At the HISS level, tetragonal Ga4RhLaSiGe (P4mm) shows a theoretical E_g of 0.00 eV. According to LDA, a substitutional I impurity at the Te site in tetragonal Cu2SiTe4 (I-42m) (12.5% I substitution) has an electronic DOS in a window of about ±0.4 eV centered on the Fermi energy of 0.585 states/eV per atom. According to OFR2, a neutral Se interstitial in Cd5ZnSe6 (P3m1) (36-atom cell, from the pure elements) (remark: doubtful: it includes the strain energy of another functional's geometry) has a defect formation enthalpy ΔH_f of 0.74 eV. At the HSE06 level, a substitutional Zn impurity at the Pd site in tetragonal ScPd2Cu intermetallic (P4/mmm) (1 out of 16) shows an electronic DOS in a window of about ±0.4 eV centered on the Fermi energy of 0.361 states/eV per atom. According to r²SCAN, a (110)-oriented surface of cubic magnesium ruthenium rhodium silicide (MgRuRhSi) (F-43m) (10.5 Å thick film) has a workfunction of 4.30 eV. At the r²SCAN level, a (100)-oriented surface of tetragonal MgTaRh2 intermetallic (I4/mmm) (4.2 Å thick film) shows an electronic DOS in a window of about ±0.2 eV centered on the Fermi energy of 0.727 states/eV per atom. According to PET-OMAD-S (machine-learned potential), orthorhombic AgCu5 intermetallic (Cmmm) has a bulk elastic modulus of 146 GPa. At the HSE06 level, a (110)-oriented surface of orthorhombic Sr3Mg2Au3Sn intermetallic (Amm2) (8.2 Å thick film) shows a theoretical E_g of 0.00 eV. According to optB86b-vdW, the (001) surface of MgZrN2 (Pnma) (11.1 Å film) has a conduction band minimum below the vacuum level of 2.35 eV. At the rVV10 level, a sheet of rhombohedral GeBi2S2Te2 (R3m) (2-layer slab) shows a cleaving energy of 0.60 J m⁻². At the r²SCAN level, trigonal Cr2SbTe6 (P-31m) (remark: not the ground state) shows a wavenumber of the lowest-lying optical phonon at the Brillouin zone centre (negative if imaginary) of 50.89 cm-1. According to B1WC, Cs2AuBi (Cmcm) has a theoretical maximum gap around the Fermi energy of 1.599 eV and a theoretical ε(lowest unoccupied) − ε(highest occupied) of 1.599 eV. At the PBEsol level, a (10-11)-oriented surface of rhombohedral scandium bismuth oxide (Sc6BiO12) (R-3) (11.9 Å thick film) shows a workfunction of 6.49 eV. According to PBEsol, a (10-10)-oriented surface of trigonal Ti3Pd4In2 intermetallic (P-3m1) (3.8 Å thick film) has a net magnetic moment μ of 0.26 μB/atom. According to LDA, trigonal indium gallium selenide (InGaSe2) (P3m1) has a theoretical maximum gap around the Fermi energy of 0.257 eV and a theoretical ε(lowest unoccupied) − ε(highest occupied) of 0.257 eV. At the vdW-DF-cx level, cubic strontium indium oxide (Sr3InO) (Pm-3m) shows a bulk elastic modulus of 43 GPa. According to SCAN+rVV10, the (100) surface of MgCo2B2 (I4/mmm) (6.9 Å film) has an electronic DOS in a window of about ±0.2 eV centered on the Fermi energy of 0.295 states/eV per atom. According to LDA, a substitutional P impurity at the Si site (site 1 of 2) in orthorhombic Sn3Ge2Si (Pmm2) (1 out of 4) has an electronic DOS in a window of about ±0.4 eV centered on the Fermi energy of 0.138 states/eV per atom. According to N12, a substitutional In impurity at the Ti site in MAX-phase GaTi2N (1 out of 16) has an electronic DOS in a window of about ±0.4 eV centered on the Fermi energy of 0.475 states/eV per atom. At the MS-B86bl level, neutral S on the Cl site in orthorhombic chromium thiochloride (Pmmn) (24-atom simulation cell) shows a theoretical maximum gap around the Fermi energy of 0.767 eV and a theoretical ε(lowest unoccupied) − ε(highest occupied) of 0.767 eV. At the PBEsol level, a substitutional Nb impurity at the Ta site in orthorhombic zirconium tantalum silicide (Zr3TaSi2) (Fmm2) (1 out of 6) shows an electronic DOS in a window of about ±0.4 eV centered on the Fermi energy of 0.470 states/eV per atom. At the rev-vdW-DF2 level, a (010)-oriented surface of monoclinic CaMg5Sn6 intermetallic (C2/m) (14.3 Å thick film) (remark: doubtful: it includes the strain energy of another functional's geometry) shows a surface energy γ of 0.55 J m⁻². At the EAM (force field) level, a (001)-oriented surface of monoclinic Pt7Ag5 intermetallic (C2/m) (20.6 Å thick film) shows a surface energy γ of 2.21 J m⁻². At the r²SCAN level, a substitutional B impurity at the P site in tetragonal strontium palladium phosphide (SrPdP) (I41md) (1 out of 10) shows an energy of substitution of 2.67 eV.